According to DFT-PBEsol, Mg2CuAl (P63/mmc) has a lowest q = 0 optical phonon frequency ν$_{opt}$ (minus sign if imaginary) of 94.25 cm⁻¹. According to DFT-r2SCAN, CoPSe(001) (#198) (11.0 Å thick film) has an average distance from each atom to its closest neighbor of 2.238 Å, a film thickness measured between the outermost atomic centers of 9.783 Å and a min. internuclear distance of 2.135 Å.